First-principles data

We ran strained cells' stresses (r2SCAN) on TiRuTe (F-43m) (temperature: 300, bands: hse06, carriers: holes, doping: 19) and found that its longitudinal modulus, as AMSET was given it is 238 GPa.
When CaZnSbBr (P-3m1) (temperature: 900, bands: hse06, carriers: electrons, doping: 19) is calculated with strained cells' stresses (r2SCAN), the longitudinal modulus, as AMSET was given it is 34 GPa.